We ran r2SCAN+rVV10 on a neutral Cl vacancy in vacancy-ordered double perovskite Cs2SnCl6 in Fm-3m (36-atom cell) and found that its total magnetic moment per cell is 1 μ_B and its largest atomic spin magnetic moment is 0.313 μ_B.

When the point defect Cu_i (q = 0) in copper aluminum chloride (CuAlCl4) in P-42c (cell size N_atoms = 24) is calculated with PBEsol (remark: doubtful: the moment doesn't fit the electron count, so bands are partly filled on this k-mesh), the total magnetic moment per cell is 0.786 μ_B and the largest atomic spin magnetic moment is 0.129 μ_B.

When the point defect C_N (site 2 of 4) in α-Si3N4 (1 in every 16 substituted) is calculated with PBE+D3(BJ) (remark: doubtful), the total magnetic moment per cell is 0.500 μ_B and the largest atomic spin magnetic moment is 0.117 μ_B.

When a neutral N interstitial in zinc-blende GaN in F-43m (32-atom cell) is calculated with PBE, the total magnetic moment per cell is 1.074 μ_B and the largest atomic spin magnetic moment is 0.359 μ_B.

We ran PBE on a neutral S vacancy in thenardite (Na2SO4) in Fddd (28-atom cell) and found that its total magnetic moment per cell is 6 μ_B and its largest atomic spin magnetic moment is 1.341 μ_B.

When the point defect F_O (next to 5 La, 2 O and 1 Sc) in lanthanum scandium oxide (La3ScO6) in Amm2 (16.7% F doping) is calculated with PBEsol, the total magnetic moment per cell is 1 μ_B and the largest atomic spin magnetic moment is 0.093 μ_B.

We ran HSE06 on the point defect Mn_Cd (next to 4 S) in HgCd2S2Se in P3m1 (1 in every 8 substituted) (remark: doubtful) and found that its total magnetic moment per cell is 5 μ_B.

When the point defect Vac_In (q = 0) in luzonite-type In0.25Ga0.75As (cell size N_atoms = 32) is calculated with PBEsol (remark: doubtful), the total magnetic moment per cell is 0.962 μ_B and the largest atomic spin magnetic moment is 0.065 μ_B.

When the point defect Br_Te in Bi2TeI in R-3m (25% Br doping) is calculated with PBE+D3(BJ) (remark: doubtful), the total magnetic moment per cell is 0.306 μ_B and the largest atomic spin magnetic moment is 0.098 μ_B.

We ran PBE on the point defect Vac_O (q = 0) (site 2 of 2) in ordered NaTa0.5Nb0.5O3 in R3 (cell size N_atoms = 40) (remark: doubtful: the moment doesn't fit the electron count, so bands are partly filled on this k-mesh) and found that its total magnetic moment per cell is 1.116 μ_B and its largest atomic spin magnetic moment is 0.127 μ_B.

We ran r2SCAN on Ni substituting for Li in chalcopyrite LiInTe2 in I-42d (1 in 8) and found that its total magnetic moment per cell is 1 μ_B and its largest atomic spin magnetic moment is 0.826 μ_B.

We ran PBE+D4 on the point defect Vac_Al (q = 0) (6-fold site) in theta-Al2O3 (cell size N_atoms = 30) and found that its total magnetic moment per cell is 3 μ_B and its largest atomic spin magnetic moment is 0.432 μ_B.